First-principles data

* HgAs2 (Fmmm, #69): r2SCAN ρ_calc 7.562 g/cc, mean distance to the closest neighbouring atom 2.716 Å, cell length a 3.468 Å, length of lattice vector b 5.561 Å, unit-cell edge length c 15.96 Å, mean first-shell distance ⟨R⟩ for the As site 2.436 Å
* Ba2ZnSeO6 (Fm-3m, #225): HSE06 ρ_calc 6.786 g/cc, mean distance to the closest neighbouring atom 2.051 Å, cell length a 7.959 Å, mean Zn-site bond distance (CN = 6) 2.163 Å
* CaAuZn2Pb (I4mm): r2SCAN ρ_calc 8.606 g/cc, mean distance to the closest neighbouring atom 2.764 Å, cell length a 4.162 Å, unit-cell edge length c 12.81 Å, mean Pb-site bond distance (CN = 5) 2.855 Å
* BeCdHg3S5 (R3m, #160): HSE06 ρ_calc 6.259 g/cc, mean distance to the closest neighbouring atom 2.404 Å, cell length a 4.023 Å, unit-cell edge length c 50.16 Å, mean Be-site bond distance (CN = 4) 2.304 Å
* Sr2Nb2S7 (Cmc21): PBEsol ρ_calc 3.881 g/cc, mean distance to the closest neighbouring atom 2.451 Å, cell length a 4.828 Å, length of lattice vector b 30.81 Å, unit-cell edge length c 6.735 Å, mean first-shell distance ⟨R⟩ for the S site 2.422 Å
* K6Cd3O (C2/m): PBEsol ρ_calc 2.603 g/cc, mean distance to the closest neighbouring atom 2.643 Å, length of lattice vector b 7.754 Å, unit-cell edge length c 7.168 Å, mean first-shell distance ⟨R⟩ for the Cd site 2.771 Å
* Mg2Zn4Se3Te3 (P3m1, #156): r2SCAN ρ_calc 4.768 g/cc, mean distance to the closest neighbouring atom 2.557 Å, cell length a 4.235 Å, unit-cell edge length c 20.85 Å, mean Mg-site bond distance (CN = 4) 2.653 Å
* SrTaIr2Al (I-4m2, #119): r2SCAN ρ_calc 11.25 g/cc, mean distance to the closest neighbouring atom 2.711 Å, cell length a 4.229 Å, unit-cell edge length c 11.23 Å, mean Ta-site bond distance (CN = 4) 2.569 Å
* Na2Mg2SbP (P4/nmm, #129), superlattice with 2/2 periodicity: r2SCAN ρ_calc 2.823 g/cc, mean distance to the closest neighbouring atom 2.834 Å, cell length a 4.482 Å, unit-cell edge length c 14.49 Å, mean nearest-neighbour (NN) distance of antimony for a coordination number of 9 3.108 Å, mean nearest-neighbour (NN) distance of phosphorus for a coordination number of 9 2.977 Å
* Mn3Co4Ge2 (P-3m1): PBEsol ρ_calc 8.883 g/cc, mean distance to the closest neighbouring atom 2.435 Å, cell length a 3.988 Å, unit-cell edge length c 7.406 Å, mean Mn-site bond distance (CN = 8) 2.456 Å
* Li3AsSe4 (P-43m): r2SCAN ρ_calc 3.586 g/cc, mean distance to the closest neighbouring atom 2.416 Å, cell length a 5.755 Å, mean Li-site bond distance (CN = 4) 2.548 Å
* Bi2Cl2I3Br (P1, #1): r2SCAN+D3(BJ) ρ_calc 4.998 g/cc, mean distance to the closest neighbouring atom 2.880 Å, cell length a 7.156 Å, length of lattice vector b 7.202 Å, unit-cell edge length c 7.324 Å, mean Bi-site bond distance (CN = 6) 2.936 Å